compound & symmetry & system & theory & remark & substitutional energy [eV] \\
\hline
GaAu$_2$Sr$_5$ & #69 & Hg atom occupying a Ga lattice site (Hg$_{\mathrm{Ga}}$), 1 in 4 & HSE06 hybrid DFT & - & -0.45 \\
Zn$_3$Cd$_3$S$_4$Te$_2$ & #156 & Sb atom occupying a Te lattice site (Sb$_{\mathrm{Te}}$) (site 2 of 2), 1 in 8 & r²SCAN+rVV10 & - & 1.52 \\
ZnCoRh2Sc4 & R-3m, no. 166 & iridium dopant on a rhodium site, substituted fraction x = 1/8 & PET-OMat-S (machine-learned potential) & - & -0.24 \\
hafnium tritelluride (HfTe$_3$) & #11 & Bi atom occupying a Hf lattice site (Bi$_{\mathrm{Hf}}$), 1 in 8 & HSE06 hybrid DFT & doubtful: it includes the strain energy of another functional's geometry & 3.47 \\
MgZn4S4Se & Imm2 & Al substituting for Mg, 1 in 5 & SevenNet-l3i5 (machine-learned potential) & - & 0.64 \\
PtTe & #166 & Ge atom occupying a Pt lattice site (Ge$_{\mathrm{Pt}}$), 1 in 14 & r²SCAN+rVV10 & - & 1.18 \\
Zr$_3$GeO$_8$ & #121 & Li atom occupying a Zr lattice site (Li$_{\mathrm{Zr}}$) (8-fold site), 1 in 6 & MACE-MPA-0 (machine-learned potential) & - & 10.75 \\
Cu$_8$AgSe$_6$ & #148 & I atom occupying a Se lattice site (I$_{\mathrm{Se}}$), 1 in 12 & HSE06 hybrid DFT & doubtful: the cells may differ in a second way, such as a distortion that only some of them made, so their differences needn't come from the stated change & -0.59 \\
Pt4Cu2Al9 & P-1 & Li substituting for Cu, 1 in 4 & PET-OMat-S (machine-learned potential) & - & 0.41 \\
L12 Cu$_3$Pd & - & Lu atom occupying a Pd lattice site (Lu$_{\mathrm{Pd}}$), 1 in 8 & optB88-vdW & doubtful: it includes the strain energy of another functional's geometry & 0.05 \\
MgPt$_7$Ge$_2$Bi$_2$ & #69 & Al atom occupying a Ge lattice site (Al$_{\mathrm{Ge}}$), 1 in 4 & MACE-MPA-0 (machine-learned potential) & - & -0.30 \\
SrCoRuGe2 & I-4m2 & Pt substituting for Co, 1 in 5 & AM05 & doubtful: it includes the strain energy of another functional's geometry & -1.19 \\